Simulation summary

Crystal  Case  Method  Remark  Activation energy from the adsorbed state [eV]  ΔETS (vs. separated reactants) [eV]
bare Cu(111) slab  reaction Et2S2 → C2H5S* + C2H5S* (Et2S2 = diethyl disulfide), slab cell with a surface area of 0.88 nm²  r2SCAN+rVV10  this method missed its lab check on barriers; crowded by its periodic images  0.13  -1.31
Si(100)-(2×1) with one Si–OH and one Si–H per dimer and all Si–OH sites along the same edge of the row  reaction O-H* + SiMe3(NMe2) → O-SiMe3* + HNMe2 (SiMe3(NMe2) = (dimethylamino)trimethylsilane), slab cell with a surface area of 1.18 nm²  r2SCAN+rVV10  this method missed its lab check on barriers  0.54  -0.28